Task: estimate the PBEsol result for Mg2GeSiN4 [P21] (+1% biaxial strain in the (010) plane).
Answer: average electron effective mass 0.30 m0

Task: estimate the r2SCAN+D3(BJ) result for Sn4S7Se [P3m1].
Answer: average electron effective mass 0.39 m0

Task: estimate the PBE result for LiScF4 [R-3m] (+1.5% shear strain between [0001] and [1-100]) (remark: doubtful).
Answer: average electron effective mass 8.26 m0

Task: estimate the PBE result for rhombohedral Ga2InO6Sc [R3].
Answer: average electron effective mass 0.29 m0

Q: What does optB88-vdW give for cubic BaO3Ti (+0.75% (001) biaxial strain)?
A: The average electron effective mass is 0.60 m0.
Experimentally, unstrained BaO3Ti (phase not stated) has an electron mass of 10 m_e (smallest effective mass, slightly oxygen-deficient).

Task: estimate the PBE result for KAgSeO6 [P312] (at 12 GPa) (remark: doubtful).
Answer: average electron effective mass 2.23 m0

Task: estimate the PBE result for orthorhombic Al4AsP3 [Amm2] (-1% (001) biaxial strain).
Answer: average electron effective mass 0.31 m0

Q: What does LDA give for tetragonal Ge5Si4Sn [I-4] (-1.6% uniaxial deformation along [001])?
A: The average electron effective mass is 0.26 m0.

Q: What does r²SCAN give for trigonal LaO3Sc [P3m1] (pressure: 16 GPa)?
A: The average electron effective mass is 1.07 m0.

Q: What does PBE give for rhombohedral AlGaO3 [R3c] (-3% (0001) biaxial strain)?
A: The average electron effective mass is 0.34 m0.

Task: estimate the rSCAN result for BaSrTi2O6 [P4mm] (+3% biaxial strain in the (001) plane).
Answer: average electron effective mass 0.66 m0

Task: estimate the PBEsol result for monoclinic Ge2SeTe [Cm] (+1% (010) biaxial strain).
Answer: average electron effective mass 0.22 m0

Q: What does PBEsol give for tetragonal Br5Ge2K [I4/mcm]?
A: The average electron effective mass is 0.33 m0.

Q: What does MS2 give for monoclinic GeO8Zr3 [C2/m] (with the lattice vectors of Sn3GeO8)?
A: The average electron effective mass is 0.64 m0.

Task: estimate the PBEsol result for monoclinic O5SiW [Pm].
Answer: average electron effective mass 2.30 m0

Task: estimate the rev-vdW-DF2 result for WMo3S6Te2 [Imm2] (-1.5% biaxial strain in the (010) plane) (remark: doubtful: the gap is so narrow that the bands may be inverted).
Answer: average electron effective mass 0.54 m0